Calculated properties

Sr₇CaPt₂O₁₂ [R32, rhombohedral] | r2SCAN meta-GGA | powder d 0.32 pm/V | largest d with pump and harmonic polarised alike 0.46 pm/V | Miller ratio 0.009 pm/V
BAsO3 [P21/c] | HSE06 hybrid DFT | electronic permittivity 3.07 | refractive index 1.75 | birefringence 0.090 | reflectance below the gap 0.075 | electronic polarisability 6.09 Å³ per formula unit
ZnFeSi2O6 [C2/c], at 600 K | r2SCAN+U | lattice thermal conductivity within one 100 nm grain (a) 2.0 W/(m K) | lattice thermal conductivity within one 100 nm grain (b) 1.9 W/(m K) | lattice thermal conductivity within one 100 nm grain (c) 3.8 W/(m K)
Cu₂InGaTe₄ [I4̄, tetragonal] | r2SCAN+rVV10 (remark: without LO-TO splitting) | top optical phonon 199 cm-1
Zn₃FeCr₈S₁₆ [R3m, rhombohedral] | r2SCAN meta-GGA | mean on site force constant (Zn) 106 N/m | mean on site force constant (Fe) 130 N/m | mean on site force constant (Cr) 195 N/m | mean on site force constant (S) 158 N/m
Nd2CoPtO6 [P21/c] | r2SCAN+U and HSE06 | strongest infrared line 538 cm-1 | strongest infrared line's intensity 1061 km/mol | total infrared intensity 6861 km/mol | highest polar longitudinal frequency 658 cm-1
TiSb₂ [I4/mcm, tetragonal] | PBEsol + spin-orbit coupling | electron phonon coupling lambda 0.10 | three lowest branches share of lambda 26 % | superconducting temperature 0.00 K | superconducting temperature anisotropic 0.00 K | Sommerfeld coefficient with phonon enhancement 1.5 mJ/(K² mol of formula units) | states of both spins at Fermi level 0.20 per eV per atom
Ba₂AuAs [Fm3̄m, cubic] | r2SCAN+rVV10 and r2SCAN | electron Frohlich coupling 0.373 | electron polaron binding 6.9 meV | electron polaron mass 0.17 m_e | mean longitudinal polar phonon 18 meV
CuAuAl₂Te₄ [I4̄, tetragonal], free holes | HSE06 + spin-orbit coupling | highest power factor over relaxation time (with a coefficient of at least 100 microvolt per K, 600 K) 19 ×10¹⁰ W/(m K² s)
Cu2CdSnTe2Se2 [Fmm2] | r2SCAN + spin-orbit coupling (remark: The undoped crystal's own electrons and holes change the coefficient by 10 μV/K or more up to 10¹⁹ per cm³ at 300 K, up to 10²⁰ at 600 K and up to 10²⁰ at 900 K, and the second set's often at heavier doping and lower temperature too. Those values, of which some even have their sign reversed, hang on the overlap, and on giving electrons and holes the same relaxation time. r2SCAN can close a real gap. HSE06 gives these bands a gap of 0.39 eV) | undoped Seebeck coefficient (c, 300 K) -12 μV/K | undoped Seebeck coefficient (c, 600 K) -32 μV/K | undoped Seebeck coefficient (c, 900 K) -33 μV/K
PrRh₃C [Pm3̄m, cubic], free holes | r2SCAN + spin-orbit coupling (remark: The undoped crystal's own electrons and holes change the coefficient by 10 μV/K or more up to 10²¹ per cm³ at 300 K, up to 10²¹ at 600 K and up to 10²¹ at 900 K, and the second set's often at heavier doping and lower temperature too. Those values, of which some even have their sign reversed, hang on the overlap, and on giving electrons and holes the same relaxation time. r2SCAN can close a real gap. In the DFT code and without spin-orbit coupling, HSE06 gives these bands no gap) | Seebeck coefficient at 300 K (doping 1e+18 per cm³) -6 μV/K | Seebeck coefficient at 300 K (doping 1e+19 per cm³) -6 μV/K | Seebeck coefficient at 300 K (doping 1e+20 per cm³) -6 μV/K | Seebeck coefficient at 300 K (doping 1e+21 per cm³) -4 μV/K
KLi6IrO6 [R-3m] | r2SCAN meta-GGA | highest phonon frequency 701 cm-1 | highest longitudinal phonon frequency at gamma 690 cm-1 | mean phonon frequency 403 cm-1 | Debye temperature of the mean phonon frequency 774 K | widest phonon gap 0 cm-1 | zero point energy 75.0 meV/atom